ScCuAgAl₃ (P6₃/mmc, No. 194)
functional: HSE06 hybrid DFT
remark: doubtful: it includes the strain energy of another functional's geometry
ΔE_mix vs. P6/mmm ScCu₂Al₃ and P6/mmm ScAg₂Al₃: 19.79 meV/atom